Computed values

1. S<sub>2</sub>Se<sub>2</sub>TeZn<sub>5</sub> [Imm2]: DFT-PBEsol mean nearest-neighbour (NN) distance of sulfur for a coordination number of 4 2.344 Å
2. P [P2/m], -0.5% uniaxial strain along [010]: rVV10 lowest q = 0 optical phonon frequency ν<sub>opt</sub> (minus sign if imaginary) 146.6 cm-1